Sr2MnFeO6 (space group P4/mmm) by DFT (LDA) => density of states within about 0.2 eV of the Fermi level 0.370 states/eV per atom, spin polarisation near the Fermi level 37.81 %, largest spin moment on one atom 2.756 μB
HfZr2Ta2N5 (space group R-3m) by WC => density of states within about 0.2 eV of the Fermi level 0.345 states/eV per atom
Cu3PSb (space group P3m1), at 2 GPa by DFT-PBE => density of states within about 0.2 eV of the Fermi level 0.546 states/eV per atom
HfSi4CGe4 (space group R3m) by DFT (r2SCAN) => density of states within about 0.2 eV of the Fermi level 0.432 states/eV per atom
HfNbTi2Si4 (space group Pmm2), at 3 GPa by TPSS => density of states within about 0.2 eV of the Fermi level 0.564 states/eV per atom
Al4NPSb2 (space group R3m) by optB88-vdW => density of states within about 0.2 eV of the Fermi level 0.143 states/eV per atom
SnGe7 (space group Pmm2) by AM05 (remark: doubtful) => density of states within about 0.2 eV of the Fermi level 0.033 states/eV per atom
AuGa3 (space group P63/mmc) by rVV10 (remark: doubtful) => density of states within about 0.2 eV of the Fermi level 0.335 states/eV per atom
SnSb (space group P4/mmm), -0.75% uniaxial strain along [110] by DFT-PBE => density of states within about 0.2 eV of the Fermi level 0.566 states/eV per atom, energy relative to the unstrained cell 0.141 meV/atom, uniaxial stress, positive in tension -0.156 GPa
TiAg (space group P-6m2) by DFT-PBEsol => density of states within about 0.2 eV of the Fermi level 1.289 states/eV per atom, mean Fermi velocity 2.693 10⁵ m/s
Mn3CoB4 (space group Pm) by DFT-PBEsol => density of states within about 0.2 eV of the Fermi level 0.557 states/eV per atom, spin polarisation near the Fermi level -18.58 %, largest spin moment on one atom 1.796 μB
Ga4Sb3As (space group P-43m) by r2SCAN+SOC (remark: doubtful) => density of states within about 0.2 eV of the Fermi level 0.017 states/eV per atom
AlAsS4 (space group Cmmm) by PBE+rVV10L => density of states within about 0.2 eV of the Fermi level 0.473 states/eV per atom
Cd3SiS (space group P3m1), on the lattice of Ca3SiS by revPBE => density of states within about 0.2 eV of the Fermi level 0.273 states/eV per atom
Sn2Ge3Si3 (space group R3m) by DFT (LDA) => density of states within about 0.2 eV of the Fermi level 0.051 states/eV per atom
Mg2PdAg (space group P4/mmm), +2.4% biaxial strain in the (110) plane by DFT-PBE => density of states within about 0.2 eV of the Fermi level 0.358 states/eV per atom, mean Fermi velocity 9.407 10⁵ m/s, energy relative to the unstrained cell 7.066 meV/atom, mean in-plane stress, positive in tension 2.645 GPa